Calculated properties

HSE06 hybrid DFT gives Ag3Tl3TeSe5 (Cm) a calculated band gap of 0.0 eV. DFT-LDA gives LiAlI4 (I-4) (remark: doubtful) a direction-averaged hole mass mh (harmonic mean) of 1.193 m0. GGA-PBEsol predicts that Lu2PtPd (Fm-3m) has an average DOS within approximately ±0.2 eV of the Fermi level of 0.508 states/eV per atom, a Voigt–Reuss–Hill shear modulus of 44.07 GPa, an E_Hill of 118.3 GPa, an elastic constant C11 of 173.8 GPa, an elastic constant C12 of 100.5 GPa and an elastic constant C44 of 49.85 GPa. DD-PBE0 gives Li2ScYSe4 (P2/m) a calculated band gap of 2.3 eV. HSE06 hybrid DFT gives Zr3IrCoNiAl3 (P-6) (remark: doubtful: it relaxed to a cell whose proportions differ from the given one's by over 8%) a volume per atom of 16 Å³/atom. r2SCAN meta-GGA gives cubic perovskite CaSnO3 (Pm-3m) (remark: without LO-TO splitting) a highest optical phonon frequency at Γ of 757 cm⁻¹. vdW-DF3-opt2 predicts that InNiSb (F-43m) has an average DOS within approximately ±0.2 eV of the Fermi level of 0.386 states/eV per atom, an average vF of 7.397 10⁵ m/s, a Voigt–Reuss–Hill shear modulus of 33.26 GPa, an E_Hill of 88.48 GPa, an elastic constant C11 of 143.4 GPa and an elastic constant C12 of 58.51 GPa. LDA+SOC gives TaRhSn (F-43m) (+4.5% biaxial strain in the (001) plane, other dimensions held) a calculated minimum vertical band gap of 0.825 eV.